Simulation summary

Calculations on the reaction CH3* + H* → CH4(g) (recombinative desorption) at two top atoms that face each other across a trough (Ga-CH3 and Sb-H) on otherwise clean GaSb(110) (1.58 nm² cell) with r2SCAN+rVV10 yield a TS distance between the C and H atoms that become bonded of 1.59 Å, a TS bond length of the Ga–C bond that is cleaved of 2.19 Å, a TS bond length of the Sb–H bond that is cleaved of 1.96 Å and a lower bound on the imaginary frequency of the transition state of 1167 cm⁻¹. Calculations on the reaction CH3* + H* → CH4(g) (recombinative desorption) at two bonded surface atoms (Ga-CH3 and As-H) on +3.0% in-plane-strained GaAs(110) with no spectator adsorbates (1.44 nm² cell) with r2SCAN+rVV10 yield a TS distance between the C and H atoms that become bonded of 1.57 Å, a TS bond length of the Ga–C bond that is cleaved of 2.13 Å, a TS bond length of the As–H bond that is cleaved of 1.84 Å and a lower bound on the imaginary frequency of the transition state of 1161 cm⁻¹.